Calculated properties

| Compound | Symmetry | Method | Computed band gap [eV] | expt. |
|---|---|---|---|---|
| GeTe | P63mc | HSE06+D3 | 0.69 | GeTe (amorphous): optical gap 0.7 eV (amorphous) |
| LaAgNb₄O₁₂ | P2/c, no. 13 | HSE06 | 3.23 | - |
| HgPd₂Te₃ | P3̄m1, no. 164 | r2SCAN+rVV10 | 0.00 | - |
| Na₂Lu₂B₂TeO₁₀ | P2₁/c, no. 14 | HSE06 | 5.03 | - |